Computed values

CuAu-I ordered In$_{0.5}$Ga$_{0.5}$As (P$\bar{4}$m2), (Be$_{\mathrm{Ga}}$ + Te$_{\mathrm{As}}$) complex, In and Ga in alternate (001) planes (the real alloy is mostly random), charge 0, atom: Be with 3 As at 2.27 to 2.29 Å and 1 Te at 2.56 Å, part of the defect by r2SCAN ΔSCF (remark: such values missed their lab check, which had only other elements; one k-point can split like atoms by about 0.3 eV; functionals differ on Be's initial-state shifts) => initial-state component of the Be 1s XPS chemical shift, referenced to beryllium substituting for gallium in the -1 charge state 0.36 eV, final-state relaxation contribution to the Be 1s BE shift (reference: Be on the Ga sublattice at charge -1) 0.07 eV
GaN (gallium(III) nitride), (B$_{\mathrm{Ga}}$ + Be$_{\mathrm{i}}$) complex, charge +2, atom: Be with 4 N at 1.64 to 1.86 Å, 1 B at 1.89 Å and 3 Ga at 2.30 to 2.46 Å, part of the defect by r2SCAN ΔSCF (remark: such values missed their lab check, which had only other elements; functionals differ on Be's initial-state shifts) => initial-state component of the Be 1s XPS chemical shift, referenced to beryllium substituting for gallium in the -1 charge state 2.41 eV, final-state relaxation contribution to the Be 1s BE shift (reference: Be on the Ga sublattice at charge -1) -0.08 eV
GaAs (gallium(III) arsenide), (Be$_{\mathrm{Ga}}$ + O$_{\mathrm{As}}$) complex, charge 0, atom: Be with 3 As at 2.21 Å, part of the defect by r2SCAN ΔSCF (remark: such values missed their lab check, which had only other elements; one k-point can split like atoms by about 0.3 eV; functionals differ on Be's initial-state shifts) => initial-state component of the Be 1s XPS chemical shift, referenced to beryllium substituting for gallium in the -1 charge state 0.53 eV, final-state relaxation contribution to the Be 1s BE shift (reference: Be on the Ga sublattice at charge -1) 0.19 eV
zinc-blende InP (F-43m), Be on In's site next to a vacancy of P, charge +2, atom: Be with 3 P at 2.14 Å, part of the defect by r2SCAN ΔSCF (remark: such values missed their lab check, which had only other elements; one k-point can split like atoms by about 0.3 eV; functionals differ on Be's initial-state shifts) => initial-state component of the Be 1s XPS chemical shift, referenced to beryllium substituting for indium in the -1 charge state 0.81 eV, final-state relaxation contribution to the Be 1s BE shift (reference: Be on the In sublattice at charge -1) 0.18 eV